gas-phase ligand exchange via proton transfer TaBr5 + (CH3)2NNH2 → Ta(CH3N(CH3)NH)Br4 + HBr by ωB97X-D3(BJ) → r_Ta–N (new bond in product 1) 1.92 Å, Mayer bond index for the Ta-N bond formed in the first product 1.71, charge on Ta in the first product from Hirshfeld population analysis 0.53 e, H-Br distance (new bond, second product) 1.42 Å, Mayer bond order (MBO) of the newly formed H–Br bond in the second product 0.99
reactant complex of the gas-phase protolysis Ta((CH3)3CN)(N(CH3)2)3 + (CH3)3CNH2 → Ta((CH3)3CNH)((CH3)3CN)(N(CH3)2)2 + HN(CH3)2, singlet by ωB97X-D3(BJ) → length of the Ta–N bond that is cleaved in the reaction 2.03 Å, Ta-N Mayer bond order (bond broken by the reaction) 1.03, length of the H–N bond that is cleaved in the reaction 1.02 Å, H-N Mayer bond order (bond broken by the reaction) 0.94, d(Ta–N) for the bond formed by the reaction 2.46 Å, Mayer bond order of the new Ta–N bond made by the reaction 0.29
reactant complex of the gas-phase protolysis Ta((CH3)3CN)(N(CH3)2)3 + N2H4 → Ta((CH3)3CN)(N(CH3)2)2(NH2NH) + HN(CH3)2, singlet by ωB97X-D3(BJ) → length of the Ta–N bond that is cleaved in the reaction 2.04 Å, Ta-N Mayer bond order (bond broken by the reaction) 0.95, length of the H–N bond that is cleaved in the reaction 1.02 Å, H-N Mayer bond order (bond broken by the reaction) 0.98, d(Ta–N) for the bond formed by the reaction 2.45 Å, Mayer bond order of the new Ta–N bond made by the reaction 0.34
TS1 of aqueous Ta-N scission by HCl in the surface-oxidised Ta nitride cluster model TaO(OH)2-NHTaO(OH)2, 3 further explicit waters, etchant at 1 mol/L, its parts already together, a path on which the metal first binds the new group; at this point: Ta-Cl forms by B3LYP-D4/C-PCM → Ta–N distance to the leaving group 2.146 Å, imaginary frequency (absolute value) 49 cm^-1, length of the forming Ta–Cl bond 3.227 Å, angle between the incoming and leaving groups at the reaction center 98 deg